Hf2Si2SbAs in Pmma was studied in r2SCAN meta-GGA, where its net magnetic moment μ equals 0.00 μ_B/atom.
Within r2SCAN+rVV10, In in I-43d is found to have a weighted surface energy of the Wulff shape of 0.58 J/m^2, a Wulff shape flatness of 1, an elongation of the equilibrium crystal shape of 1, an equilibrium crystal shape (ECS) sphericity Ψ of 0.96 and a formation energy at a particle size of 5 nm of 0.115 eV atom⁻¹. In the lab, In (phase not stated) shows a mean surface energy of 0.674 J/m² (high temperature, printed temperature unit doubtful).
NbFeSn in Pnma was studied in r2SCAN meta-GGA, where its calculated bandgap equals 0.00 eV.
Cm3TaO7 in Pnma was studied in r2SCAN meta-GGA, where its E_f equals -3.48 eV atom⁻¹.
CuNi4O5 in C2/m was studied in r2SCAN+U, where its E_f equals -1.11 eV atom⁻¹.
Within r2SCAN meta-GGA, Ca3Ga2 in P4_2/mnm is found to have an E_f of -0.42 eV atom⁻¹.
Within HSE06+D3, Ba2AsF in Pnma is found to have a calculated minimum vertical gap between the valence and conduction bands of 1.53 eV, a calculated E_g (with SOC) of 1.52 eV, a density of 4.56 g cm⁻³ and an E_hull (compound itself excluded from the hull) of 88 meV per atom.
MgSnF4 in P-1 was studied in derived from HSE06, and from the study of self-trapping (r2SCAN, with the carrier's self-interaction removed), with any spin-orbit correction, where its calculated bandgap with any SOC correction, minus the depth of the hole polaron level equals 2.08 eV.
Within HSEsol, SrCa3Mn8O16 in Pm is found to have a volume per atom of 10.7 A^3/atom.
GdSb17As6S36 in P1 was studied in r2SCAN+rVV10, where its density equals 4.36 g cm⁻³, its E_hull (compound itself excluded from the hull) equals 18 meV per atom and its cohesive energy E_c equals 3.37 eV atom⁻¹.
Within r2SCAN meta-GGA, Ni2BiSb in P-6m2 is found to have a volume per atom of 18.2 A^3/atom.
a (10-10)-oriented Mn2FeN3 surface in P6_3/mmc was studied in r2SCAN meta-GGA, where its workfunction equals 4.24 eV.